{"compound": "cubic ordered CsI0.75Br0.25", "space_group": "Im-3m", "method": "DFT (PBE)", "remark": "without LO-TO splitting", "highest Γ-point phonon frequency [cm-1]": 63}
{"compound": "trigonal ordered GaSe0.625S0.375", "space_group": "P3m1", "system": "(0001) biaxial strain, ε = -0.5%", "method": "r²SCAN+D3(BJ)", "computed minimum direct energy gap [eV]": 1.725}
{"compound": "Bi2Te2Se", "system": "nanosheet, under an in-plane biaxial strain of -0.8%", "method": "DFT (LDA)", "electron effective mass m* [m₀]": 0.09}
{"compound": "trigonal zirconium iron aluminum antimonide Zr4Fe6AlSb", "space_group": "P-3m1", "system": "ferromagnetic (0001) sheets with alternating magnetization", "method": "DFT (LDA)", "magnetic moment [μB/atom]": 0.00}